La6SiAs2Te3 (C2/m); r2SCAN+rVV10; band centre from the Fermi level (filled shells, Te 5p): -3.55 eV
Sc2CAs (No. 194); DFT-r2SCAN; band centre from the Fermi level (filled shells, As 4p): -2.63 eV
InY4Se3 (No. 65); r2SCAN+rVV10; band centre from the Fermi level (filled shells, Se 4p): -4.91 eV
La6Sb5S (C2/m); r2SCAN+rVV10; band centre from the Fermi level (filled shells, Sb 5p): -2.17 eV; electrons per atom (filled shells, S 3p): 4.7; band centre from the Fermi level (filled shells, S 3p): -4.08 eV
Cu2GeSe4 (No. 121); DFT-r2SCAN; band centre from the Fermi level (filled shells, Se 4p): -2.95 eV
TlCu3S3 (Pm-3n); DFT-r2SCAN; band centre from the Fermi level (filled shells, S 3p): -3.54 eV
Bi5SnIn7 (No. 8); r2SCAN+rVV10; band centre from the Fermi level (filled shells, Sn 5p): -2.59 eV; electrons per atom (filled shells, Bi 6s): 1.8; band centre from the Fermi level (filled shells, Bi 6s): -10.80 eV; electrons per atom (filled shells, Bi 6p): 3.1; band centre from the Fermi level (filled shells, Bi 6p): -2.71 eV
Y6P2SeS3 (No. 12); DFT-r2SCAN; band centre from the Fermi level (filled shells, S 3p): -5.38 eV
La3HfBi5 (P63/mcm); r2SCAN+rVV10; band centre from the Fermi level (filled shells, Bi 6s): -10.88 eV; electrons per atom (filled shells, Bi 6p): 3.5; band centre from the Fermi level (filled shells, Bi 6p): -2.45 eV
RhNi3La2As4 (No. 115); DFT-r2SCAN; band centre from the Fermi level (filled shells, Rh 4d): -2.82 eV; electrons per atom (filled shells, As 4s): 1.6; band centre from the Fermi level (filled shells, As 4s): -11.75 eV; electrons per atom (filled shells, As 4p): 3.6; band centre from the Fermi level (filled shells, As 4p): -4.16 eV
Pu7SeBr12 (No. 148); r2SCAN+U; band centre from the Fermi level (filled shells, Br 4p): -5.06 eV
AlMn2YC (No. 63); DFT-r2SCAN; band centre from the Fermi level (filled shells, C 2p): -3.33 eV
ScLa4Sb5 (No. 139); r2SCAN+rVV10; band centre from the Fermi level (filled shells, Sb 5s): -8.58 eV; electrons per atom (filled shells, Sb 5p): 3.8; band centre from the Fermi level (filled shells, Sb 5p): -1.78 eV
Y4GeAs2S (P2/m); DFT-r2SCAN; band centre from the Fermi level (filled shells, As 4s): -10.62 eV; electrons per atom (filled shells, As 4p): 4.0; band centre from the Fermi level (filled shells, As 4p): -2.52 eV; electrons per atom (filled shells, S 3p): 4.8; band centre from the Fermi level (filled shells, S 3p): -4.42 eV
NpNi2Na2Te4 (No. 12); r2SCAN+rVV10; band centre from the Fermi level (filled shells, Te 5s): -11.25 eV; electrons per atom (filled shells, Te 5p): 4.6; band centre from the Fermi level (filled shells, Te 5p): -2.89 eV
Ba4GeBi4 (No. 137); r2SCAN+rVV10; band centre from the Fermi level (filled shells, Bi 6s): -10.22 eV; electrons per atom (filled shells, Bi 6p): 4.4; band centre from the Fermi level (filled shells, Bi 6p): -1.45 eV
Cu9SbAs2S12 (No. 121); DFT-r2SCAN; band centre from the Fermi level (filled shells, As 4s): -13.25 eV; electrons per atom (filled shells, As 4p): 2.7; electrons per atom (filled shells, S 3p): 4.7; band centre from the Fermi level (filled shells, S 3p): -4.48 eV
La8As3Te4S (No. 166); r2SCAN+rVV10; band centre from the Fermi level (filled shells, As 4p): -2.67 eV; electrons per atom (filled shells, Te 5s): 1.6; band centre from the Fermi level (filled shells, Te 5s): -11.93 eV; electrons per atom (filled shells, Te 5p): 4.4; band centre from the Fermi level (filled shells, Te 5p): -3.63 eV; electrons per atom (filled shells, S 3p): 4.5
Sn3Te2Se (P-3m1); r2SCAN+rVV10; band centre from the Fermi level (filled shells, Te 5p): -3.48 eV; electrons per atom (filled shells, Se 4p): 4.5; band centre from the Fermi level (filled shells, Se 4p): -3.80 eV
In3SbTe2 (Immm); r2SCAN+rVV10; band centre from the Fermi level (filled shells, Sb 5p): -2.82 eV; electrons per atom (filled shells, Te 5s): 1.7; band centre from the Fermi level (filled shells, Te 5s): -11.55 eV; electrons per atom (filled shells, Te 5p): 4.3; band centre from the Fermi level (filled shells, Te 5p): -3.18 eV
Sb3Te2S2 (No. 12); r2SCAN+rVV10; band centre from the Fermi level (filled shells, Te 5p): -3.31 eV; electrons per atom (filled shells, S 3p): 4.6; band centre from the Fermi level (filled shells, S 3p): -3.97 eV
Y4TeSe3 (No. 194); r2SCAN+rVV10; band centre from the Fermi level (filled shells, Se 4p): -5.34 eV
CuY6Se3S2 (No. 12); DFT-r2SCAN; band centre from the Fermi level (filled shells, S 3p): -5.24 eV
CoCeCsS3 (No. 63); r2SCAN+rVV10; band centre from the Fermi level (filled shells, Co 3d): -2.85 eV; electrons per atom (filled shells, S 3p): 4.8; band centre from the Fermi level (filled shells, S 3p): -3.19 eV